Computed values

Zn2Sn2BiAsSb2 [P1] / optB86b-vdW / density of states within about 0.4 eV of the Fermi level 0.078 states/eV per atom
A15 Nb₃Pt [Pm3̄n] / SCAN+rVV10 / density of states within about 0.4 eV of the Fermi level 1.045 states/eV per atom
HfPd4Te5Se5 [P3m1] / HSE06 hybrid DFT / density of states within about 0.4 eV of the Fermi level 0.315 states/eV per atom
TiMo₂TaS₈ [P6̄m2] / MS1 / density of states within about 0.4 eV of the Fermi level 0.278 states/eV per atom
PdSnSe₄ [P2/m], isolated sheet, 3 ML / rVV10 / work function 5.4 eV
HfPt₂S₂Se₄ [C2/m], isolated sheet, 1-layer-thick film / MS-PBEl (remark: doubtful: it includes the strain energy of another functional's geometry) / energy of formation -0.7 eV/atom
Mo₆MnTe₆ [C2/m], neutral point defect Te_Mo (site 2 of 3), pure-element reservoirs, 26-atom supercell / r2SCAN meta-GGA (remark: not the ground state; doubtful: it includes the strain energy of another functional's geometry) / defect formation energy 2.9 eV
γ-molybdenum monocarbide [P6̄m2], point defect Au_Mo, substitution level 1/18 / r²SCAN+SOC / density of states within about 0.4 eV of the Fermi level 0.271 states/eV per atom
Ba₂Au₃SnSb₄ [C222], point defect Sr_Ba, substitution level 1/6 / AM05 / density of states within about 0.4 eV of the Fermi level 0.326 states/eV per atom
MgHg2S3 [Cmc21] / N12 / hole mass (harmonic mean over directions) 0.394 m_e
(010) CaMg₂S₃ surface [Immm], d_slab = 10.8 Å / HSE06 hybrid DFT / surface energy 0.4 J/m2
BaSr2Cu [R-3m], (11-20) surface, 6.5 Å film / DFT (PBEsol) / surface energy 0.5 J/m2
(110) ZrPd₄Zn₅ surface [P4/mmm], d_slab = 8.7 Å / r²SCAN+SOC / work function 4.5 eV
Na2ZnSn2S6 [Fdd2], Sb substituting for Sn, 1 in 8 / r2SCAN meta-GGA / lattice constant a 13.18 Å / lattice constant b 23.55 Å / lattice constant c 7.294 Å / change in volume per atom -0.193 %
MgAl2Se4 [I-42m], P substituting for Se, 1 in 20 / DFT (PBEsol) / net spin moment of the cell 1 μB / largest spin moment on one atom 0.381 μB
Sr₄BiP₂ [I4̄2d], point defect Pb_Bi, substitution level 1/4 / r²SCAN+rVV10 / density of states within about 0.4 eV of the Fermi level 0.584 states/eV per atom